First-principles data

* Hf3ZrN4 in P63/mmc, (10-10) surface: r2SCAN specific surface energy 2.06 J/m2
* LiCa3Te4 in Pm-3m: r2SCAN+rVV10 average volume per atom 30.9 A^3/atom
* AgCdAlTe3 in Cm: HSE06 calculated minimum direct band gap 1.34 eV
* Tl2PbO4 in Pnma: r2SCAN magnetization M 0.00 μB/atom
* ScNbNi2Ge2 in R3m, (10-14) surface, no spin: r2SCAN (remark: may be polar) specific surface energy 2.08 J/m2
* Rb4HfS4 in I-42m: HSE06 calculated energy gap 3.31 eV
* wurtzite indium monophosphide (10-10) surface in P63mc: r2SCAN+rVV10 E_vac − E_VBM 5.35 eV [experiment: InP (F-43m): ionisation energy = 5.7 eV (sum of gap and electron affinity)]
* YZr5O12 in P1: r2SCAN, with HSE06's ε∞ top of the phonon spectrum at Γ with the LO–TO correction applied 765 1/cm, highest principal index of refraction 2.39
* V3Si2O8 in Pc: Boltzmann equation in r2SCAN+U (remark: without scattering by spins) r2SCAN+U Boltzmann-transport phonon thermal conductivity anisotropy factor (highest/lowest direction) at room temperature 1.04, r2SCAN+U BTE phonon thermal conductivity κ_ph in the direction of poorest heat conduction at room temperature 14.40 W m⁻¹ K⁻¹, κ_l,avg at room temperature from r²SCAN+U 14.64 W m⁻¹ K⁻¹
* BaMg10Ag2 (111) surface in Fmmm: r2SCAN specific surface energy 0.73 J/m2
* AgGa2AsSe2 in I-4m2: AMSET without the carriers' screening of phonons (r2SCAN's bands fitted to HSE06's, with spin-orbit coupling) fraction of electron scattering due to polar phonons in the pure crystal at 600 K 96 %, n-type power factor anisotropy at 600 K (AMSET, best-axis peak over worst-axis value at the same doping) 1.4, n-type PF_max at 600 K (AMSET, best axis) 7.8 μW/(cm K²), n-type electrical conductivity from AMSET at a carrier density of 10¹⁹ cm⁻³ and T = 600 K 413 S/cm, AMSET-calculated mobility at 600 K for an electron concentration of 10¹⁹ cm⁻³ 258 cm2/V·s
* barium calcium tungsten oxide in I4/m, temperature: 300: HSE06 phonon thermal conductivity in the direction of highest conductivity at room temperature from HSE06 Boltzmann transport calculations 1.43 W m⁻¹ K⁻¹, direction-averaged LTC in the isotopically pure limit at room temperature (phonon BTE at the HSE06 level) 1.38 W m⁻¹ K⁻¹, proportion of heat-carrying phonon scattering due to 4-phonon interactions at room temperature (Peierls-Boltzmann equation, HSE06 hybrid functional) 28.0 %, cutoff MFP giving half of the total lattice thermal conductivity at room temperature by the BTE with the HSE06 hybrid functional 1.6 nm, κ_L along a at room temperature (HSE06, BTE) 1.35 W m⁻¹ K⁻¹, bb component of the lattice thermal conductivity tensor at room temperature (BTE with HSE06 force constants) 1.35 W m⁻¹ K⁻¹
* SiS in Cmcm, (010) surface: r2SCAN E_vac − E_VBM 5.12 eV
* ordered In0.5Al0.5Sb in P-4m2, start: r²SCAN, carriers: electrons: G₀W₀@r2SCAN, with spin-orbit coupling where it matters, at 300 K G0W0 electron density-of-states effective mass 0.11 mₑ
* Mg3(BO3)2 in Pnnm, (011) surface: r2SCAN E_vac − E_VBM 6.63 eV
* Ga2Se5 in C2/m: HSE06 calculated energy gap 1.86 eV
* LiGeNbO5 in Pnma: r2SCAN+rVV10 magnetization M 0.00 μB/atom
* C49 titanium disilicide, gap: HSE06, wavelength: 193, period: 100, width: 30, height: 150: Meep, on r2SCAN 193 nm extinction ratio as a wire-grid polarizer 23.1 dB, TM transmittance of the wire-grid polarizer at 193 nm 41 %
* β-nickelous oxalate: r2SCAN+U, at 300 K with vibrations atomic volume at room temperature with phonon contributions (r2SCAN+U) 10.04 A^3/atom
* Sc2SiSe in I41/amd: r2SCAN density ρ 3.98 g/cm^3, energy above the lowest-energy combination of other phases 52 meV/atom, atomization energy per atom 5.14 eV/atom, DOS at the Fermi level 0.15 per eV per atom
* delafossite platinum cobalt oxide: r2SCAN middle principal plasma frequency normalised by the highest 1, total solar absorptance of a smooth, flat surface 48 %, visible light transmittance of a film 10 nm thick 29 %, quasi-static Q_LSPR (−ε_1/ε_2) at 633 nm 0.00, R at 633 nm 44 %, polarization contrast in reflectance at 633 nm 13 points
* CaZnAl3 (110) surface in I4mm: r2SCAN specific surface energy 1.11 J/m2
* SrAl2SiO3N2 in P212121: r2SCANh (remark: without LO-TO splitting) highest phonon wavenumber at q = 0 (without LO–TO splitting) 1020 1/cm
* ScS2 in Immm: r2SCAN magnetization M 0.00 μB/atom